Task: estimate the GGA-PBE result for HfNbN2 in P-6m2.
Answer: density of states within about 0.2 eV of the Fermi level 0.502 states/eV per atom and mean Fermi velocity 5.398 10⁵ m/s

Q: What does DFT-LDA give for Co3Ni3PdZn in P4mm?
A: The density of states within about 0.2 eV of the Fermi level is 1.209 states/eV per atom, the spin polarisation near the Fermi level is -71.42 % and the largest spin moment on one atom is 1.679 μB.